wolframite-type MgMoO₄, Fe(Mo), 1/4 substitution
functional: r²SCAN
net spin moment of the cell: 2 μB
largest spin moment on one atom: 1.883 μB

CsLaCdTe₃ (Cmcm), neutral V(La), 36-atom simulation cell
functional: PBEsol
net spin moment of the cell: 0.988 μB
largest spin moment on one atom: 0.122 μB

chalcopyrite AgAlSe₂, vanadium atom occupying a silver lattice site, 25% V substitution
functional: BLYP
net spin moment of the cell: 3.958 μB
largest spin moment on one atom: 3.398 μB

rhombohedral Al4C3 (R-3m), Na substituting for Al (1-fold site), 2.78% Na
functional: mTASK
remark: doubtful: the moment doesn't fit the electron count, so bands are partly filled on this k-mesh
net spin moment of the cell: 1.775 μB
largest spin moment on one atom: 0.411 μB

In4Ga4P3As5 (P3m1), neutral In-on-As antisite (site 3 of 5), 48-atom cell
functional: r²SCAN
remark: doubtful
net spin moment of the cell: 0.248 μB
largest spin moment on one atom: 0.025 μB

α-K₃NiO₂, neutral V(Ni), 24-atom simulation cell
functional: r2SCAN+rVV10
net spin moment of the cell: 4 μB
largest spin moment on one atom: 1.040 μB

Na₅CuO₂S (P4/mmm), Co(Cu), 1/4 substitution
functional: r²SCAN
net spin moment of the cell: 2 μB
largest spin moment on one atom: 1.876 μB

bromellite (BeO), Pt(Be), 1/18 substitution
functional: PBEsol
net spin moment of the cell: 1.999 μB

D03 Fe3Ga (Fm-3m), Hg substituting for Ga, 12.5% Hg
functional: PBEsol
net spin moment of the cell: 48.24 μB
largest spin moment on one atom: 2.455 μB

β-In₂S₃, Sb(S) (site 1 of 3), 1/24 substitution
functional: r2SCAN+rVV10
remark: doubtful
net spin moment of the cell: 0.328 μB
largest spin moment on one atom: 0.106 μB

In₂Al₂NP₃ (Pmm2), C(P) (site 1 of 2), 1/12 substitution
functional: PBEsol
remark: doubtful: the moment doesn't fit the electron count, so bands are partly filled on this k-mesh
net spin moment of the cell: 0.564 μB
largest spin moment on one atom: 0.074 μB

BaCoSe₂O₈ (R3̄), neutral Fᵢ, 36-atom simulation cell
functional: r2SCAN+rVV10
net spin moment of the cell: 10 μB
largest spin moment on one atom: 2.895 μB

Mn₃Si₂Te₆ (P3̄1c), neutral V(Te), 44-atom simulation cell
functional: GAM
remark: not the ground state
net spin moment of the cell: 60 μB
largest spin moment on one atom: 4.435 μB

Mo₂VReTe₈ (Imm2), neutral Vac(Te) (site 4 of 4), 24-atom simulation cell
functional: rVV10
remark: doubtful: the moment doesn't fit the electron count, so bands are partly filled on this k-mesh
net spin moment of the cell: 0.965 μB
largest spin moment on one atom: 0.911 μB

MnC₄N₆ (P4₂/mnm), P(N) (next to 1 C), 1/24 substitution
functional: r²SCAN
remark: not the ground state
net spin moment of the cell: 20 μB
largest spin moment on one atom: 4.361 μB

SnGe2Si3N8 (R-3m), O substituting for N (next to 1 Ge and 3 Si), 1 in 16
functional: AM05
remark: doubtful: the moment doesn't fit the electron count, so bands are partly filled on this k-mesh
net spin moment of the cell: 0.560 μB
largest spin moment on one atom: 0.189 μB

Cd₇S₂Te₅ (R3m), neutral V(Cd) (site 3 of 7), 42-atom simulation cell
functional: r²SCAN
remark: doubtful
net spin moment of the cell: 0.232 μB
largest spin moment on one atom: 0.091 μB

Y₂Sc₂GaN₅ (R3m), neutral V(Sc) (site 2 of 2), 30-atom simulation cell
functional: PBEsol
remark: doubtful: the moment doesn't fit the electron count, so bands are partly filled on this k-mesh
net spin moment of the cell: 1.883 μB
largest spin moment on one atom: 0.236 μB

C40 CrSi₂ (P6₂22), Li(Si), 1/18 substitution
functional: r2SCAN+rVV10
net spin moment of the cell: 2.998 μB
largest spin moment on one atom: 0.704 μB

Mn₂Cl₂BrI (Cm), neutral V(Cl) (site 2 of 2), 24-atom simulation cell
functional: optB88-vdW
net spin moment of the cell: 0.947 μB
largest spin moment on one atom: 4.579 μB

CoPdNi2 (P-6m2), Cu substituting for Pd, 1 in 9
functional: PBEsol
remark: doubtful
net spin moment of the cell: 29.73 μB

rutile SnO₂, As(O), 3.12% As substitution
functional: PBEsol
net spin moment of the cell: 0.926 μB
largest spin moment on one atom: 0.409 μB

InGa₅S₆ (P3m1), Cd(In), 1/4 substitution
functional: r2SCAN+D3(BJ)-ATM
net spin moment of the cell: 0.996 μB
largest spin moment on one atom: 0.080 μB

Ga₃AlP₄ (P3m1), neutral Ga(P) (site 3 of 8), 48-atom simulation cell
functional: r2SCAN+D3(BJ)
remark: doubtful
net spin moment of the cell: 0.108 μB
largest spin moment on one atom: 0.013 μB